Computed values

IrGaGe₂(110) slab (Cmcm), t_film = 3.6 Å by r2SCAN → surface energy σ 0.91 J m⁻²
TaNb5Mo6 (C2/m) by SG4 → electronic density of states near the Fermi level (within about 0.4 eV) 0.727 states/eV per atom
Cs₂CuBrCl₆(100) slab (I4/mmm), t_film = 15.0 Å by LDA → valence band maximum below the vacuum level 6.72 eV
Zn3Sb2 (P-1), S substituting for Sb (site 2 of 2), 1 in 12 by r2SCAN → ⟨dNN⟩ (dopant site, 6-fold coordination) 2.785 Å, change in cell volume per atom -2.943 %
GaAl₂B₃N₆ (Pm), neutral gallium-on-aluminum antisite (GaAl) (site 2 of 2), calculated in a cell of 24 atoms by r²SCANh → computed largest energy gap near the Fermi level 4.318 eV, computed energy gap between occupied and unoccupied states 4.318 eV
NiGaAlO₄ (Imma), indium dopant on a gallium site (InGa), on 1 of 4 sublattice sites by PBEsol+DMFT (remark: not the ground state) → largest long-lived d-shell local moment in the paramagnetic state 1.864 Bohr magnetons, maximum instantaneous local moment of a d shell 1.901 Bohr magnetons
BaSr₈Ca₄ (I4/m) by SOGGA → computed bandgap energy 0.00 eV
GeBi₂Te₄ (R-3m), gold dopant on a germanium site (AuGe), on 1 of 4 sublattice sites by HSE06 → computed largest energy gap near the Fermi level 0.878 eV, computed energy gap between occupied and unoccupied states 0.000 eV [experiment: undoped GeBi2Te4 (R-3m): band gap = 0.18 eV]
Mg3RuRh2Sn3 (P-62m), neutral Sn-on-Mg antisite, 27-atom cell, from the pure elements by r2SCAN → formation enthalpy 0.39 eV
V₃Ru₄Ni(100) slab (I4/mmm), t_film = 10.5 Å by BEEF-vdW → electronic density of states near the Fermi level (within about 0.2 eV) 1.074 states/eV per atom
TaMn (Pm-3m) by HSE06 → computed bandgap energy 0.00 eV
Co₆BSnPb (F-43m) by rSCAN → magnetic moment 1.00 μB/atom
Y₂Cu₂Te (P-6m2), iron dopant on a copper site (FeCu) (site 2 of 2), on 1 of 12 sublattice sites by GAM (remark: doubtful: the run may have ended in a false, metastable or unconverged electronic or spin state) → electronic density of states near the Fermi level (within about 0.4 eV) 0.729 states/eV per atom, total spin moment ms of the cell 0.001 Bohr magnetons, largest atomic spin magnetic moment 0.002 Bohr magnetons
Zr5C4O (C2/m), Si substituting for C (site 1 of 2), 1 in 12 by r²SCAN+rVV10+SOC → electronic density of states near the Fermi level (within about 0.4 eV) 0.279 states/eV per atom
Tl₂AlF₅ (Cmcm), indium dopant on a thallium site (InTl), on 1 of 8 sublattice sites by r2SCAN → computed largest energy gap near the Fermi level 3.335 eV, computed energy gap between occupied and unoccupied states 3.335 eV
Te₂As₂Se (R-3m), 2D sheet, 1L by PET-MAD-S 1.6+D3(BJ) (machine-learned potential) → E_f 0.01 eV atom⁻¹